DFT results

According to PBE, WZ indium phosphide ([11-20], [1-100] shear strain component = +6.75%) has a lowest zone-centre optic mode frequency (negative when imaginary) of 50.66 1/cm.